Calculated properties

cubic InSb(110)/orthorhombic In$_{4}$Te$_{3}$(010) heterojunction | r2SCAN+rVV10 with HSE06 band edges | valence band offset E$_{v}$(InSb) − E$_{v}$(In$_{4}$Te$_{3}$) 0.28 eV | conduction band offset E$_{c}$(InSb) − E$_{c}$(In$_{4}$Te$_{3}$) -0.09 eV
trigonal CaSb$_{2}$O$_{6}$(10-11)/tetragonal SrWO$_{4}$(101) heterojunction | r2SCAN+rVV10 with HSE06 band edges | valence band offset E$_{v}$(CaSb$_{2}$O$_{6}$) − E$_{v}$(SrWO$_{4}$) -0.78 eV | conduction band offset E$_{c}$(CaSb$_{2}$O$_{6}$) − E$_{c}$(SrWO$_{4}$) -1.93 eV